Simulation summary

Q: What does DFT-r2SCAN give for Hf₃Al₂N (space group P4₁32)?
A: The E_form is -0.91 eV per atom.

Task: estimate the r²SCAN+D4 result for La2PI2 (space group P-3m1).
Answer: calculated density 5.21 g/cc, signed distance to the hull of all other phases (positive above) -56 meV/atom and Fermi-level density of states 0.36 per eV per atom

Task: estimate the the study of a defect (r²SCAN, along one configuration coordinate) result for the point defect Fe_Ge in GaGeO₃ (space group P-31m).
Answer: full width at half height of the defect luminescence band at 300 K 0.62 eV and Huang-Rhys factor of the defect 10.1

Task: estimate the DFT-r2SCAN result for AuTl5Bi2 (space group C2/c).
Answer: E_form -0.03 eV per atom

Task: estimate the HSEsol result for Hg₂₇TeS₂₆ (space group F-43m).
Answer: calculated band-gap energy 0.25 eV

Task: estimate the r²SCAN, Reuss's bound at 300 K result for La₂Zr₂O₇ pyrochlore.
Answer: bulk modulus (Reuss bound) at 300 K calculated with r²SCAN 162.9 GPa
As measured, it has a bulk modulus of 171 GPa (pyrochlore, 298 K, value for fully dense material, ultrasonic pulse-echo).

Q: What does DFT-r2SCAN give for PtIn (space group C2/m)?
A: The cell volume per atom is 18.9 Å³/atom.

Q: What does derived from HSE06, and from the study of doping limits (r²SCAN+rVV10, against HSE06's band edges) give for stannite Cu₂ZnSiTe₄ (space group I-42m)?
A: The doping-limit window width is 0.47 eV.

Task: estimate the r²SCAN+rVV10 result for PbGe₃Se₄ (space group Pmc2₁).
Answer: cell volume per atom 24.9 Å³/atom

Q: What does DFT-r2SCAN give for HfZr₂N₄ (space group Cmc2₁)?
A: The magnetization M is 0.00 μ_B/atom.

Task: estimate the r²SCANh result for NbCr₁₁Si₂₄ (space group F222).
Answer: calculated density 5.27 g/cc and signed distance to the hull of all other phases (positive above) 61 meV/atom

Task: estimate the r²SCAN+rVV10 result for SrSb₂ (space group C2/m).
Answer: magnetization M 0.00 μ_B/atom

Q: What does DFT-r2SCAN give for PdAlO₂ (space group R-3m)?
A: The calculated density is 6.63 g/cc, the signed distance to the hull of all other phases (positive above) is -11 meV/atom, the cohesive energy (E_coh) is 5.57 eV per atom and the Fermi-level density of states is 0.11 per eV per atom.

Task: estimate the DFT-r2SCAN result for LiAl₁₂ (space group I4/mmm).
Answer: cell volume per atom 17.3 Å³/atom

Q: What does DFT-r2SCAN give for the (211) surface plane of Ir₇Al (space group Fm-3m)?
A: The E_surf is 2.83 J/m^2.

Task: estimate the DFT-r2SCAN result for Hf₅OsSb₂ (space group I4/mcm).
Answer: calculated density 12.99 g/cc, signed distance to the hull of all other phases (positive above) 27 meV/atom, cohesive energy (E_coh) 6.19 eV per atom and Fermi-level density of states 0.66 per eV per atom

Task: estimate the derived from HSE06, and from the study of self-trapping (r²SCAN, with the carrier's self-interaction removed), with any spin-orbit correction result for ZnScGaO₄ (space group R3m).
Answer: calculated E_g (incl. any SOC shift) − STH level depth 3.08 eV

Task: estimate the DFT-r2SCAN result for the (01-11) surface plane of Mn₂Ga₂Si (space group P-3m1).
Answer: WF 4.18 eV

Q: What does DFT-HSE06 give for spinel CdAl₂O₄?
A: The HSE06 Fermi surface complexity factor for electrons is 1, the HSE06 electron effective mass along the lightest direction is 0.35 mₑ, the largest principal electron effective mass (HSE06) is 0.35 mₑ, the assured Fermi surface complexity factor for electrons from HSE06 is 1, the assured electron DOS mass m_de calculated with the HSE06 hybrid functional is 0.34 mₑ and the smallest HSE06 direct gap between the first and second conduction bands near the band edge (up to 5 eV) is 4.09 eV.

Q: What does DFT-r2SCAN give for YZr₂Ga (space group P4/mmm)?
A: The E_form is -0.22 eV per atom.

Q: What does the study of a defect (r²SCAN+rVV10, along one configuration coordinate) give for the point defect N_O in orthorhombic PbO?
A: The full width at half height of the defect luminescence band at 300 K is 0.38 eV and the Huang-Rhys factor of the defect is 12.3.

Task: estimate the DD-r²SCANH with spin-orbit coupling result for Rb₄SCl₂ (space group I4₁/amd).
Answer: minimum direct energy gap less the fundamental gap with the dielectric-dependent hybrid DD-r²SCANH 0.00 eV

Q: What does DFT-r2SCAN give for Sc₄NiZn (space group F-43m)?
A: The energy cost of the most favourable interchange of two atoms of different species is 0.50 eV.

Task: estimate the DFT-HSE06 result for Pr₃CBr₅ (space group P-1) (remark: 4f levels left out).
Answer: calculated band-gap energy 0.87 eV